Calculated properties

Task: estimate the r2SCAN+rVV10 result for C7H5CuN5O3 (space group P-1).
Answer: hole mass (at 11° from b) 5.0 m_e, hole mass (at 12° from [101]) 14 m_e and hole mass (at 30° from the normal to the bc plane) 17 m_e

Task: estimate the r2SCAN+rVV10 result for Bi4HgS7 (space group Cm).
Answer: hole mass (along b) 0.37 m_e, hole mass (at 2° from a) 0.43 m_e and hole mass (at 2° from the normal to the ab plane) 9.2 m_e

Task: estimate the r2SCAN result for Cs2BaCeF8 (space group I-4m2).
Answer: hole mass (in the ab plane) 7.8 m_e and hole mass (along c) 38 m_e

Q: What does r2SCAN+rVV10 give for potassium yttrium neptunium telluride (K3YNp2Te6) (space group C2/m, #12)?
A: The hole mass (along b) is 1.4 m_e, the hole mass (at 18° from a) is 2.8 m_e and the hole mass (at 18° from the normal to the ab plane) is 5.7 m_e.

Task: estimate the r2SCAN+rVV10 result for In3SbS6 (space group P21/m, #11).
Answer: hole mass (at 19° from a) 1.7 m_e, hole mass (along b) 1.8 m_e and hole mass (at 19° from the normal to the ab plane) 3.5 m_e

Q: What does r2SCAN+rVV10 give for ZnGe2Br6 (space group C2/c)?
A: The hole mass (at 4° from c) is 0.42 m_e, the hole mass (along b) is 0.98 m_e and the hole mass (at 4° from the normal to the bc plane) is 1.3 m_e.

Task: estimate the r2SCAN+rVV10 result for NaH2SI (space group Pmma, #51).
Answer: hole mass (along c) 1.5 m_e, hole mass (along b) 1.5 m_e and hole mass (along a) 3.9 m_e

Q: What does r2SCAN+rVV10 give for CdMnIn4S8 (space group P-4)?
A: The hole mass (in the ab plane) is 3.8 m_e and the hole mass (along c) is 5.3 m_e.